rhombohedral LaCuO2(01-12) contacted by pyrite-type PdAs2(100) was studied in r2SCAN+rVV10 with HSE06 band edges (remark: this method failed a lab check: a barrier's change between two metals on one substrate), where its ΦBn equals 1.46 eV and its ΦBp equals 2.36 eV.
P63/mmc Zr(0001) on Fd-3m ZnGa2O4(111) was studied in r2SCAN+rVV10 with HSE06 band edges (remark: this method failed a lab check: a barrier's change between two metals on one substrate), where its ΦBn equals 0.105 eV and its ΦBp equals 4.31 eV.